First-principles data

crystal & symmetry & functional & volume per atom [Å^3/atom] \\
\hline
ordered Si$_{0.1}$Ge$_{0.9}$ & No. 8 & r2SCAN & 22.5 \\
YCu3Ge & P4mm & AM05 & 15.9 \\